Simulation summary

additional H atom in a-Ir45Ta55, one simulated sample, most stable site, local environment of Ta at 1.90, 1.96, 2.09 and 2.11 Å, neglecting zero-point motion
functional: PBEsol on rescaled r2SCAN geometries
remark: the same calculation in r2SCAN missed its lab check on diffusion barriers; a learned potential made the glass
solution energy at the most stable site (per atom, from H2 gas): -0.53 eV

additional F atom in a-Ru50Ta50, in one cell, at the most stable site, with nearby atoms Ta 2.15, Ta 2.16, Ru 2.28, Ta 2.28, Ta 2.68 Å away, without zero-point energy
functional: PBEsol on rescaled r2SCAN geometries
remark: not checked against measurements; a learned potential made the glass
solution energy at the most stable site (per atom, from F2 gas): -1.59 eV

additional F atom in a-Ta4N5, in one cell, at the most stable site, with nearby atoms Ta 2.23, Ta 2.26, N 2.44, Ta 2.65, Ta 2.73 Å away, without zero-point energy
functional: r2SCAN
remark: not checked against measurements; a learned potential made the glass
solution energy at the most stable site (per atom, from F2 gas): -4.37 eV

additional O atom in a-Ta50Si20N30, ensemble average over cells, no zero-point contribution
functional: r2SCAN
remark: not checked against measurements; the glass itself settled at a site, which makes this unsure; a learned potential made the glass
solution energy at the most stable site (per atom, from triplet O2 gas): -3.47 eV

additional O atom in a-Ru37Ta37N26, energetically most favourable site in one cell, with tantalum neighbours 2.05, 2.15 and 2.17 Å away, ZPVE omitted
functional: r2SCAN
remark: not checked against measurements; a learned potential made the glass
solution energy at the most stable site (per atom, from triplet O2 gas): -3.78 eV

additional H atom in a-Ru50Ta50, one simulated sample, most stable site, local environment of Ta at 1.96, 1.96, 1.98 and 1.98 Å, neglecting zero-point motion
functional: r2SCAN
remark: this method missed its lab check on diffusion barriers; a learned potential made the glass
solution energy at the most stable site (per atom, from H2 gas): -0.31 eV

additional H atom in a-TiN, one simulated sample, most stable site, local environment of Ti at 1.91, 1.93, 2.02 and 2.02 Å, neglecting zero-point motion
functional: PBEsol on rescaled r2SCAN geometries
remark: not checked against measurements; a learned potential made the glass
solution energy at the most stable site (per atom, from H2 gas): -0.86 eV

an extra C atom in amorphous Ta2N, in one cell, at the most stable site, with nearby atoms Ta 2.11, Ta 2.17, Ta 2.21, Ta 2.28, Ta 2.33, Ta 2.51 Å away, without zero-point energy
functional: r2SCAN
remark: not checked against measurements; a learned potential made the glass
solution energy at the most stable site (per atom, from diamond): -1.65 eV

additional C atom in a-TaN, in one cell, at the most stable site, with nearby atoms Ta 2.07, Ta 2.08, Ta 2.10, Ta 2.16, Ta 2.22 Å away, without zero-point energy
functional: RPBE on rescaled r2SCAN geometries
remark: not checked against measurements; a learned potential made the glass
solution energy at the most stable site (per atom, from diamond): -0.10 eV

additional F atom in a-TiSi, one simulated sample, most stable site, local environment of Ti at 1.98, 2.12, 2.20 and 2.26 Å, neglecting zero-point motion
functional: r2SCAN
remark: not checked against measurements; a most stable site has a host atom moved to another place, and a lower one may have been missed; a learned potential made the glass
solution energy at the most stable site (per atom, from F2 gas): -3.23 eV

additional N atom in a-WSi2, energetically most favourable site in one cell, with silicon neighbours 1.72, 1.74 and 1.76 Å away, ZPVE omitted
functional: r2SCAN
remark: not checked against measurements; a learned potential made the glass
solution energy at the most stable site (per atom, from N2 gas): -1.10 eV

additional N atom in a-WN, ensemble average over cells, no zero-point contribution
functional: PBEsol on rescaled r2SCAN geometries
remark: not checked against measurements; a cell of the glass isn't fully settled; a learned potential made the glass
solution energy at the most stable site (per atom, from N2 gas): -0.74 eV

additional C atom in a-WSi2, in one cell, at the most stable site, with nearby atoms Si 1.96, W 2.07, W 2.09, W 2.11, W 2.11 Å away, without zero-point energy
functional: r2SCAN
remark: not checked against measurements; a learned potential made the glass
solution energy at the most stable site (per atom, from diamond): 0.44 eV

additional C atom in a-W2N, ensemble average over cells, no zero-point contribution
functional: RPBE on rescaled r2SCAN geometries
remark: not checked against measurements; the glass itself settled at a site, which makes this unsure; a learned potential made the glass
solution energy at the most stable site (per atom, from diamond): -0.74 eV

additional N atom in a-Ta4N5, one simulated sample, most stable site, local environment of Ta at 1.98, 1.99, 2.05 and 2.07 Å, neglecting zero-point motion
functional: r2SCAN
remark: not checked against measurements; a learned potential made the glass
solution energy at the most stable site (per atom, from N2 gas): -1.78 eV

additional Cl atom in a-Ti42Si8N50, ensemble average over cells, no zero-point contribution
functional: PBEsol on rescaled r2SCAN geometries
remark: not checked against measurements; a most stable site has a host atom moved to another place, and a lower one may have been missed; the glass itself settled at a site, which makes this unsure; a site's energy may be too low, if the glass itself settled; a learned potential made the glass
solution energy at the most stable site (per atom, from Cl2 gas): -1.92 eV

additional O atom in a-Ta4N5, energetically most favourable site in one cell, with tantalum neighbours 1.97, 2.15 and 2.20 Å away, ZPVE omitted
functional: RPBE on rescaled r2SCAN geometries
remark: not checked against measurements; a most stable site has a host atom moved to another place, and a lower one may have been missed; a learned potential made the glass
solution energy at the most stable site (per atom, from triplet O2 gas): -4.01 eV

additional O atom in a-Ta75Si25, in one cell, at the most stable site, with nearby atoms Ta 2.13, Ta 2.17, Ta 2.19, Ta 2.21, Ta 2.22, Ta 2.47 Å away, without zero-point energy
functional: r2SCAN
remark: not checked against measurements; a learned potential made the glass
solution energy at the most stable site (per atom, from triplet O2 gas): -4.13 eV

additional H atom in a-Ti42Si8N50, one simulated sample, most stable site, local environment of Ti at 2.06, 2.08, 2.16 and 2.27 Å, neglecting zero-point motion
functional: RPBE on rescaled r2SCAN geometries
remark: not checked against measurements; a learned potential made the glass
solution energy at the most stable site (per atom, from H2 gas): -0.09 eV

additional C atom in a-Ta4N5, in one cell, at the most stable site, with nearby atoms Ta 1.98, Ta 2.03, Ta 2.24, Ta 2.28, Ta 2.33 Å away, without zero-point energy
functional: PBEsol on rescaled r2SCAN geometries
remark: not checked against measurements; a learned potential made the glass
solution energy at the most stable site (per atom, from diamond): -0.10 eV

additional F atom in a-WSi2, energetically most favourable site in one cell, with silicon neighbours 1.64, 2.47 and 2.76 Å away, ZPVE omitted
functional: PBEsol on rescaled r2SCAN geometries
remark: not checked against measurements; a most stable site has a host atom moved to another place, and a lower one may have been missed; a learned potential made the glass
solution energy at the most stable site (per atom, from F2 gas): -2.44 eV

additional F atom in a-Ta36Si14N50, in one cell, at the most stable site, with nearby atoms Ta 2.07, Ta 2.09, N 2.49 Å away, without zero-point energy
functional: RPBE on rescaled r2SCAN geometries
remark: not checked against measurements; a learned potential made the glass
solution energy at the most stable site (per atom, from F2 gas): -3.48 eV

an extra Cl atom in amorphous Ta4N5, mean over cells, without zero-point energy
functional: r2SCAN
remark: not checked against measurements; a most stable site has a host atom moved to another place, and a lower one may have been missed; the glass itself settled at a site, which makes this unsure; a learned potential made the glass
solution energy at the most stable site (per atom, from Cl2 gas): -0.72 eV

additional F atom in a-MoN, energetically most favourable site in one cell, with molybdenum neighbours 2.08, 2.22 and 2.40 Å away, ZPVE omitted
functional: PBEsol on rescaled r2SCAN geometries
remark: not checked against measurements; a most stable site has a host atom moved to another place, and a lower one may have been missed; a learned potential made the glass
solution energy at the most stable site (per atom, from F2 gas): -3.53 eV